According to r2SCAN+rVV10 shifted to the HSE06 gap, tetragonal Zn3I2Cl4 (P-4m2, no. 115) has a refractive index in the long-wavelength limit of 1.92, an ion-clamped dielectric constant of 3.70, an index of refraction n for 589 nm light of 1.97, an optical anisotropy Δn in the long-wavelength limit of 0.004, a birefringence Δn at 589 nm of 0.003 and a Vd of 26.

At the r2SCAN+rVV10 shifted to the HSE06 gap level, tetragonal AuInTe2 (I-42m, no. 121) shows a refractive index in the long-wavelength limit of 2.96, an ion-clamped dielectric constant of 8.78, an index of refraction n for 589 nm light of 3.52, an optical anisotropy Δn in the long-wavelength limit of 0.083, a birefringence Δn at 589 nm of 0.043 and a direct absorption onset at α = 1 μm⁻¹ of 2.11 eV. Experimentally, AuInTe2 (chalcopyrite, I-42d) has a refractive index of 3.3 (film, at 650 nm).

At the r2SCAN shifted to the HSE06 gap level, hexagonal Ca3Ge4 (P63/m, no. 176) shows a refractive index in the long-wavelength limit of 4.43, an ion-clamped dielectric constant of 19.6, an index of refraction n for 589 nm light of 4.10, an optical anisotropy Δn in the long-wavelength limit of 0.205, a birefringence Δn at 589 nm of 0.200 and a direct absorption onset at α = 1 μm⁻¹ of 0.86 eV.

According to r2SCAN+rVV10 shifted to the HSE06 gap, Rb3NbPo4 (I-43m) has a refractive index in the long-wavelength limit of 2.58, an ion-clamped dielectric constant of 6.65, an index of refraction n for 589 nm light of 3.11, a direct absorption onset at α = 1 μm⁻¹ of 1.45 eV, a calculated E_onset − Eg of 0.00 eV and a direct absorption onset at α = 10 μm⁻¹ of 1.92 eV.

According to r2SCAN+rVV10 shifted to the HSE06 gap, Rb2PbSnBr6 (P21/c) has a refractive index in the long-wavelength limit of 2.11, an ion-clamped dielectric constant of 4.45, an index of refraction n for 589 nm light of 2.32, an optical anisotropy Δn in the long-wavelength limit of 0.041, a birefringence Δn at 589 nm of 0.030 and a direct absorption onset at α = 1 μm⁻¹ of 2.34 eV.

According to r2SCAN+U+rVV10 shifted to the HSE06 gap, triclinic C8H18N2O12Se2V2 (P-1, no. 2) has a refractive index in the long-wavelength limit of 1.69, an ion-clamped dielectric constant of 2.87, an index of refraction n for 589 nm light of 1.72, an optical anisotropy Δn in the long-wavelength limit of 0.134, a birefringence Δn at 589 nm of 0.145 and a Vd of 38.

According to r2SCAN+U shifted to the HSE06 gap, trigonal AgCoRhF6 (P312, no. 149) has a refractive index in the long-wavelength limit of 1.70, an ion-clamped dielectric constant of 2.88, an index of refraction n for 589 nm light of 1.74, an optical anisotropy Δn in the long-wavelength limit of 0.033, a birefringence Δn at 589 nm of 0.030 and a Vd of 19.

According to r2SCAN shifted to the HSE06 gap, monoclinic B4C (Cm, no. 8) has a refractive index in the long-wavelength limit of 2.58, an ion-clamped dielectric constant of 6.64, an index of refraction n for 589 nm light of 2.66, an optical anisotropy Δn in the long-wavelength limit of 0.051, a birefringence Δn at 589 nm of 0.056 and a Vd of 27. As measured, B4C (R-3m) has a refractive index of 3.19 (at 18500 nm).

According to r2SCAN+rVV10 shifted to the HSE06 gap, Ca2(O2)Br2 (C2/m) has a refractive index in the long-wavelength limit of 1.76, an ion-clamped dielectric constant of 3.09, an index of refraction n for 589 nm light of 1.78, an optical anisotropy Δn in the long-wavelength limit of 0.098, a birefringence Δn at 589 nm of 0.102 and a Vd of 44.

According to r2SCAN shifted to the HSE06 gap, tetragonal Cs3Na(O2)4 (I-42m, no. 121) has a refractive index in the long-wavelength limit of 1.54, an ion-clamped dielectric constant of 2.38, an index of refraction n for 589 nm light of 1.58, an optical anisotropy Δn in the long-wavelength limit of 0.035, a birefringence Δn at 589 nm of 0.032 and a direct absorption onset at α = 1 μm⁻¹ of 2.56 eV.

According to r2SCAN+rVV10 shifted to the HSE06 gap, monoclinic KOH·4H2O (P21/c, no. 14) has a refractive index in the long-wavelength limit of 1.45, an ion-clamped dielectric constant of 2.11, an index of refraction n for 589 nm light of 1.46, an optical anisotropy Δn in the long-wavelength limit of 0.025, a birefringence Δn at 589 nm of 0.026 and a Vd of 79.

According to r2SCAN shifted to the HSE06 gap, orthorhombic CaYAl3O7 (Cmm2, no. 35) has a refractive index in the long-wavelength limit of 1.71, an ion-clamped dielectric constant of 2.93, an index of refraction n for 589 nm light of 1.73, an optical anisotropy Δn in the long-wavelength limit of 0.023, a birefringence Δn at 589 nm of 0.024 and a Vd of 55.

According to r2SCAN+U shifted to the HSE06 gap, Y4MgV3O12 (P-1) has a refractive index in the long-wavelength limit of 2.15, an ion-clamped dielectric constant of 4.63, an index of refraction n for 589 nm light of 2.50, an optical anisotropy Δn in the long-wavelength limit of 0.129, a birefringence Δn at 589 nm of 0.700 and a direct absorption onset at α = 1 μm⁻¹ of 2.09 eV.

According to r2SCAN shifted to the HSE06 gap, orthorhombic Sr2CaO3 (Fddd, no. 70) has a refractive index in the long-wavelength limit of 1.83, an ion-clamped dielectric constant of 3.34, an index of refraction n for 589 nm light of 1.86, an optical anisotropy Δn in the long-wavelength limit of 0.001, a birefringence Δn at 589 nm of 0.001 and a Vd of 38.

According to r2SCAN shifted to the HSE06 gap, trigonal RbSbSeO6 (P312, no. 149) has a refractive index in the long-wavelength limit of 1.74, an ion-clamped dielectric constant of 3.02, an index of refraction n for 589 nm light of 1.76, an optical anisotropy Δn in the long-wavelength limit of 0.071, a birefringence Δn at 589 nm of 0.078 and a Vd of 40.

At the r2SCAN+U+rVV10 shifted to the HSE06 gap level, trigonal Rb3MnGe2Br9 (P-3m1, no. 164) shows a refractive index in the long-wavelength limit of 2.20, an ion-clamped dielectric constant of 4.85, an index of refraction n for 589 nm light of 2.44, an optical anisotropy Δn in the long-wavelength limit of 0.001, a birefringence Δn at 589 nm of 0.018 and a direct absorption onset at α = 1 μm⁻¹ of 2.56 eV.

According to r2SCAN shifted to the HSE06 gap, monoclinic Cs2CdZn2O4 (C2/m, no. 12) has a refractive index in the long-wavelength limit of 1.95, an ion-clamped dielectric constant of 3.79, an index of refraction n for 589 nm light of 2.01, an optical anisotropy Δn in the long-wavelength limit of 0.067, a birefringence Δn at 589 nm of 0.077 and a Vd of 20.

At the r2SCAN+rVV10 shifted to the HSE06 gap level, monoclinic Na2Pb3PaSe6 (C2/m, no. 12) shows a refractive index in the long-wavelength limit of 2.66, an ion-clamped dielectric constant of 7.05, an index of refraction n for 589 nm light of 2.83, an optical anisotropy Δn in the long-wavelength limit of 0.109, a birefringence Δn at 589 nm of 0.139 and a direct absorption onset at α = 1 μm⁻¹ of 3.43 eV.

According to r2SCAN+rVV10 shifted to the HSE06 gap, monoclinic NaSrGaP2 (C2/m, no. 12) has a refractive index in the long-wavelength limit of 2.81, an ion-clamped dielectric constant of 7.92, an index of refraction n for 589 nm light of 3.17, an optical anisotropy Δn in the long-wavelength limit of 0.161, a birefringence Δn at 589 nm of 0.168 and a direct absorption onset at α = 1 μm⁻¹ of 1.37 eV.

According to r2SCAN shifted to the HSE06 gap, trigonal CsRbOsF6 (P312, no. 149) has a refractive index in the long-wavelength limit of 1.45, an ion-clamped dielectric constant of 2.09, an index of refraction n for 589 nm light of 1.46, an optical anisotropy Δn in the long-wavelength limit of 0.012, a birefringence Δn at 589 nm of 0.012 and a direct absorption onset at α = 1 μm⁻¹ of 6.75 eV.

According to r2SCAN+rVV10 shifted to the HSE06 gap, triclinic C18H12O4S4 (P-1, no. 2) has a refractive index in the long-wavelength limit of 1.97, an ion-clamped dielectric constant of 3.89, an index of refraction n for 589 nm light of 2.09, an optical anisotropy Δn in the long-wavelength limit of 0.507, a birefringence Δn at 589 nm of 0.668 and a Vd of 8.9.

According to r2SCAN shifted to the HSE06 gap, triclinic RbCuUS4 (P-1, no. 2) has a refractive index in the long-wavelength limit of 2.83, an ion-clamped dielectric constant of 8.03, an index of refraction n for 589 nm light of 3.27, an optical anisotropy Δn in the long-wavelength limit of 0.698, a birefringence Δn at 589 nm of 0.917 and a direct absorption onset at α = 1 μm⁻¹ of 1.53 eV.

According to r2SCAN+U shifted to the HSE06 gap, orthorhombic KCr(PO4)F (Pna21, no. 33) has a refractive index in the long-wavelength limit of 1.64, an ion-clamped dielectric constant of 2.70, an index of refraction n for 589 nm light of 1.66, an optical anisotropy Δn in the long-wavelength limit of 0.008, a birefringence Δn at 589 nm of 0.010 and a Vd of 46.

At the r2SCAN shifted to the HSE06 gap level, Li10N3Cl (P-6m2) shows a refractive index in the long-wavelength limit of 2.00, an ion-clamped dielectric constant of 4.01, an index of refraction n for 589 nm light of 2.15, an optical anisotropy Δn in the long-wavelength limit of 0.012, a birefringence Δn at 589 nm of 0.004 and a direct absorption onset at α = 1 μm⁻¹ of 2.98 eV.

At the r2SCAN shifted to the HSE06 gap level, tetragonal K4TcO5 (I4, no. 79) shows a refractive index in the long-wavelength limit of 1.86, an ion-clamped dielectric constant of 3.45, an index of refraction n for 589 nm light of 2.01, an optical anisotropy Δn in the long-wavelength limit of 0.153, a birefringence Δn at 589 nm of 0.281 and a direct absorption onset at α = 1 μm⁻¹ of 2.33 eV.

At the r2SCAN shifted to the HSE06 gap level, Ba3Ge2B6O16 (P-1) shows a refractive index in the long-wavelength limit of 1.70, an ion-clamped dielectric constant of 2.90, an index of refraction n for 589 nm light of 1.72, an optical anisotropy Δn in the long-wavelength limit of 0.024, a birefringence Δn at 589 nm of 0.025 and a Vd of 71.

According to r2SCAN+rVV10 shifted to the HSE06 gap, rhombohedral Na2ZnGeBr6 (R3, no. 146) has a refractive index in the long-wavelength limit of 1.90, an ion-clamped dielectric constant of 3.60, an index of refraction n for 589 nm light of 1.96, an optical anisotropy Δn in the long-wavelength limit of 0.098, a birefringence Δn at 589 nm of 0.107 and a Vd of 20.

At the r2SCAN+U shifted to the HSE06 gap level, tetragonal YUSi2O8 (I-4m2, no. 119) shows a refractive index in the long-wavelength limit of 1.92, an ion-clamped dielectric constant of 3.67, an index of refraction n for 589 nm light of 1.96, an optical anisotropy Δn in the long-wavelength limit of 0.062, a birefringence Δn at 589 nm of 0.063 and a Vd of 26.

At the r2SCAN+U+rVV10 shifted to the HSE06 gap level, orthorhombic CrVO2Cl2 (Pmm2, no. 25) shows a refractive index in the long-wavelength limit of 2.01, an ion-clamped dielectric constant of 4.04, an index of refraction n for 589 nm light of 2.07, an optical anisotropy Δn in the long-wavelength limit of 0.088, a birefringence Δn at 589 nm of 0.099 and a Vd of 22.

According to r2SCAN+rVV10 shifted to the HSE06 gap, rhombohedral Rb4Y3UTe8 (R-3m, no. 166) has a refractive index in the long-wavelength limit of 2.41, an ion-clamped dielectric constant of 5.81, an index of refraction n for 589 nm light of 2.39, an optical anisotropy Δn in the long-wavelength limit of 0.182, a birefringence Δn at 589 nm of 0.047 and a direct absorption onset at α = 1 μm⁻¹ of 1.36 eV.

According to r2SCAN shifted to the HSE06 gap, trigonal BiRuSbO6 (P-31c, no. 163) has a refractive index in the long-wavelength limit of 2.60, an ion-clamped dielectric constant of 6.75, an index of refraction n for 589 nm light of 2.29, an optical anisotropy Δn in the long-wavelength limit of 0.362, a birefringence Δn at 589 nm of 0.219 and a direct absorption onset at α = 1 μm⁻¹ of 1.77 eV.

At the r2SCAN+rVV10 shifted to the HSE06 gap level, (NH4)2PaF7 (P21/c) shows a refractive index in the long-wavelength limit of 1.56, an ion-clamped dielectric constant of 2.42, an index of refraction n for 589 nm light of 1.57, an optical anisotropy Δn in the long-wavelength limit of 0.029, a birefringence Δn at 589 nm of 0.032 and a Vd of 57.